## amorphous-phase InGaZnO4, O atom (bonded to 1 In and 3 Zn; 2.59 Å from the defect) at an O vacancy (charge 0; the missing O was bonded to 2 In, 1 Ga and 1 Zn; nearest metals In at 2.1 Å, Zn at 2.2 Å, In at 2.3 Å, Ga at 2.4 Å and Zn at 3.3 Å)
LAK on r²SCAN geometries results
remark: such values missed their lab check; a learned potential made the glass
¹⁷O C_Q: -1.88 MHz